DFT results

Crystal & Symmetry & Case & Method & Remark & Result \\
\hline
VMo$_{2}$TaS$_{8}$ & Pmm2 & [010], [100] shear strain component = +3% & HSE06+D3(BJ) & - & density of states within about 0.4 eV of the Fermi energy 0.311 states/eV per atom; E(ε) − E(0) 0.921 meV per atom; shear stress component 0.556 GPa \\
La$_{2}$CuOsSi$_{6}$ & Amm2 & - & rMS-RPBEl & - & density of states within about 0.4 eV of the Fermi energy 0.326 states/eV per atom \\
MgIn$_{5}$O$_{8}$ & F$\bar{4}$3m & - & BLYP & - & density of states within about 0.4 eV of the Fermi energy 0.081 states/eV per atom \\
FeN & I4/mmm & - & PBEsol+SOC & - & density of states within about 0.4 eV of the Fermi energy 1.152 states/eV per atom; maximum spin magnetic moment on a single atom 1.949 Bohr magnetons; largest magnitude of the atomic orbital moment μ$_{L}$ 0.039 Bohr magnetons \\
La$_{3}$HfSc$_{2}$Ga$_{6}$ & Cmmm & - & HISS & - & density of states within about 0.4 eV of the Fermi energy 0.446 states/eV per atom \\
NbW$_{3}$S$_{8}$ & R$\bar{3}$m & - & BEEF-vdW & - & density of states within about 0.4 eV of the Fermi energy 0.408 states/eV per atom; Hill-averaged shear modulus G$_{H}$ 22.83 GPa; polycrystalline Young's modulus (Hill) 54.61 GPa; elastic constant C$_{11}$ 152.4 GPa; elastic constant C$_{12}$ 5.94 GPa; elastic constant C$_{13}$ 7.85 GPa \\
La2CuAuZn4Ge2 & Amm2 & - & PBEsol & - & density of states within about 0.4 eV of the Fermi energy 0.400 states/eV per atom; maximum zone-centre phonon frequency ω$_{max}$ of the modelled cell 250.7 1/cm; alloy formation enthalpy from the I4mm parent compounds LaAuZn$_{2}$Ge and LaCuZn$_{2}$Ge -2.487 meV per atom \\
ordered CrIn$_{0.5}$Ga$_{0.5}$O$_{4}$ & Imm2 & - & rVV10 & - & density of states within about 0.4 eV of the Fermi energy 0.354 states/eV per atom; degree of spin polarisation around E$_{F}$ 94.55 %; maximum spin magnetic moment on a single atom 1.358 Bohr magnetons \\
AlB2-type ZrB$_{2}$ & - & - & PBEsol & - & density of states within about 0.4 eV of the Fermi energy 0.097 states/eV per atom \\
Y8Ru2CoNi & P422 & - & r2SCAN+rVV10 & - & density of states within about 0.4 eV of the Fermi energy 0.999 states/eV per atom; alloy formation enthalpy from the I422 parent compounds Y$_{4}$RuCo and Y$_{4}$RuNi -1.233 meV per atom \\
ordered Cd$_{2}$SnSe$_{0.5}$Te$_{2.5}$ & P3m1 & - & mBEEF & - & density of states within about 0.4 eV of the Fermi energy 0.178 states/eV per atom \\
VRh & Cmcm & - & HSE06 & - & density of states within about 0.4 eV of the Fermi energy 0.433 states/eV per atom; Hill-averaged shear modulus G$_{H}$ 128.4 GPa; polycrystalline Young's modulus (Hill) 331.6 GPa; isotropic Poisson ratio (VRH) 0.291; longitudinal wave speed c$_{L}$ in a polycrystal 6.721 km/s; transverse acoustic velocity v$_{T}$ in polycrystalline form 3.650 km/s \\
TaV & Pm$\bar{3}$m & periodic 1/1 multilayer & LDA+SOC & - & density of states within about 0.4 eV of the Fermi energy 1.628 states/eV per atom \\
YGe & P2$_{1}$/m & - & HSE06 & - & density of states within about 0.4 eV of the Fermi energy 0.402 states/eV per atom; maximum zone-centre phonon frequency ω$_{max}$ of the modelled cell 210.9 1/cm \\
Mg$_{3}$Zn$_{2}$Sn & P4/mmm & - & HSE06 & doubtful & density of states within about 0.4 eV of the Fermi energy 0.306 states/eV per atom \\
Sc2ZrPdPt2 & C2/c & - & LDA & - & density of states within about 0.4 eV of the Fermi energy 0.549 states/eV per atom \\
Y$_{6}$In$_{2}$GaP$_{3}$ & C2/m & (010) plane strained biaxially by +1% & r2SCAN+SOC & - & density of states within about 0.4 eV of the Fermi energy 0.441 states/eV per atom; E(ε) − E(0) 1.995 meV per atom; mean in-plane normal stress in the tension-positive convention 1.238 GPa \\
WNbTe4 & No. 38 & - & LDA & - & density of states within about 0.4 eV of the Fermi energy 0.492 states/eV per atom \\
NbWMo$_{3}$ & Cmcm & - & r2SCAN+SOC & - & density of states within about 0.4 eV of the Fermi energy 0.445 states/eV per atom \\
Ga$_{2}$SbTeSe$_{3}$ & Cm & - & PBEsol & - & density of states within about 0.4 eV of the Fermi energy 0.338 states/eV per atom; maximum zone-centre phonon frequency ω$_{max}$ of the modelled cell 265.5 1/cm \\
Ti2TaMoNb2C6 & C2 & -1.5% biaxial strain in the (001) plane & HSE06 & - & density of states within about 0.4 eV of the Fermi energy 0.247 states/eV per atom; E(ε) − E(0) 10.33 meV per atom; mean in-plane normal stress in the tension-positive convention -10.72 GPa \\
Ti4Ta4Se3S & I4mm & - & r2SCAN & - & density of states within about 0.4 eV of the Fermi energy 0.534 states/eV per atom \\
C$_{7}$Si$_{9}$ & R3m & - & PBEsol & - & density of states within about 0.4 eV of the Fermi energy 0.237 states/eV per atom \\
V$_{2}$Pd$_{8}$NiRu & C2/m & +2.4% [010] uniaxial strain & WC & - & density of states within about 0.4 eV of the Fermi energy 1.137 states/eV per atom \\